First-principles data

crystal; space group; theory; result
Cr4PtGa17; #216; r2SCAN; "mean Bader atomic volume of chromium 12.0 Å^3; mean Bader atomic volume of platinum 24.7 Å^3; mean Bader atomic volume of gallium 17.0 Å^3"
La2MgRuO6; #148; r2SCAN; "mean Bader atomic volume of lanthanum 17.6 Å^3; mean Bader atomic volume of magnesium 4.3 Å^3; mean Bader atomic volume of ruthenium 10.2 Å^3; mean Bader atomic volume of oxygen 12.1 Å^3"